PBEsol gives orthorhombic Al1 La1 O3 [No. 74] a ΘD (elastic) of 579.5 K.
PBEsol predicts that orthorhombic C1 N3 Zr4 [No. 47] has a ΘD (elastic) of 699.0 K.